DFT results

When an In atom (with a share of the trapped electrons; neighbours O at 2.08, 2.16, 2.38 and 2.40 Å; nearest metal Ga at 2.76 Å; 1.81 Å from the defect) at an O vacancy (charge 0; the missing O was bonded to 2 In and 2 Ga; nearest metals Ga at 1.7 Å, In at 1.8 Å, In at 2.4 Å, Ga at 2.5 Å and In at 3.3 Å) in underdense amorphous InGaZnO4 of density 5.53 g/cm³ is calculated with r2SCAN (remark: such values missed their lab check, which had only other elements; a learned potential made the glass), the indium-115 quadrupolar coupling C_Q is -325 MHz and the asymmetry ηQ of the quadrupole coupling tensor is 0.45.